First-principles data

Fe₄Si (space group I4/m) by r2SCAN meta-GGA -> formation energy per atom -0.1 eV/atom
MgGa₂Se₂S₂ (space group R-3m) by r2SCAN+rVV10 -> formation energy per atom -1.0 eV/atom
Tl₈S₃I₂ (space group C2/m) by r2SCAN+rVV10 -> formation energy per atom -0.4 eV/atom
rhombohedral Sb2Te3 (space group R-3m) by r2SCAN+D4 -> formation energy per atom -0.1 eV/atom; vs experiment: formation enthalpy = -14 kcal/mol (reduced to 298 K from high-temperature data, EMF)
Co₃Ga (space group P6₃/mmc) by r2SCAN meta-GGA -> formation energy per atom 0.0 eV/atom
HfMoN₂ (space group P6₃/mmc) by HSE06 hybrid DFT -> formation energy per atom -0.7 eV/atom
KNaS (space group Pnma) by r2SCAN meta-GGA -> formation energy per atom -1.3 eV/atom
AgCdVO₄ (space group Cmcm) by r2SCAN meta-GGA -> formation energy per atom -1.8 eV/atom
wurtzite LaN by r2SCAN+rVV10 -> formation energy per atom -1.5 eV/atom; vs experiment: LaN (Fm-3m): formation enthalpy = -303 kJ/mol, or -1.57 eV/atom (298 K)
Ti₃GaC (space group Pm-3m) by r2SCAN meta-GGA -> formation energy per atom -0.7 eV/atom
Hf₄NiGa (space group P4/mcc) by r2SCAN meta-GGA -> formation energy per atom -0.4 eV/atom
YV₂Ga₄ (space group I4/mmm) by r2SCAN meta-GGA -> formation energy per atom -0.5 eV/atom